DFT results

formula & space group & system & method & transverse strain (along [010], at 1% tensile strain) [%] & transverse strain (along [010], at 2.5% tensile strain) [%] & transverse strain (along [010], at 5% tensile strain) [%] & transverse strain (along [010], at 7.5% tensile strain) [%] & transverse strain (along [010], at 10% tensile strain) [%] & transverse strain (along [010], at 12.5% tensile strain) [%] \\
\hline
InP & F$\bar{4}$3m, No. 216 & in tension along [100], other stresses relaxed & r²SCAN & -0.4 & -0.9 & -1.7 & -2.4 & -3.1 & -3.7 \\